Pb₃Sn₂S₄Se (R3m, No. 160), (112̄0)-oriented surface, slab thickness = 8.5 Å by WC (remark: doubtful: it includes the strain energy of another functional's geometry) => surface energy 0.42 J/m2
magnesium metasilicate (C2/m, No. 12), (001)-oriented surface, slab thickness = 11.0 Å by rigid-ion Morse (force field) => surface energy 1.60 J/m2
bcc Fe (Im-3m), (110) surface, 9.9 Å film by MEAM (force field) => surface energy 2.35 J/m2; vs observed: Fe (bcc, Im-3m): mean surface energy 2.1 J/m²
TiCrC₂ (R3̄m, No. 166), (101̄0)-oriented surface, slab thickness = 4.3 Å by PBE (remark: doubtful) => surface energy 3.24 J/m2
B20 manganese monosilicide, (001)-oriented surface, slab thickness = 4.5 Å by PBEsol => surface energy 2.42 J/m2
AlGa₂N₃ (Imm2, No. 44), (100)-oriented surface, slab thickness = 6.3 Å by r2SCAN => surface energy 2.17 J/m2
MgZnSe2 (P3m1), (11-20) surface, 8.3 Å film by PET-MAD-S 1.6 (machine-learned potential) => surface energy 0.43 J/m2
lithium gallium selenide (R3m, No. 160), (112̄0)-oriented surface, slab thickness = 16.2 Å by PBE => surface energy 0.18 J/m2